At the PET-MAD-S 1.6 (machine-learned potential) level, Al3In2AsP4 (R3m) shows a softest optical mode frequency at q = 0 (negative if unstable) of 40.00 1/cm. According to PET-OMAD-S (machine-learned potential), BeLi2Si (F-43m) has a softest optical mode frequency at q = 0 (negative if unstable) of 334.8 1/cm.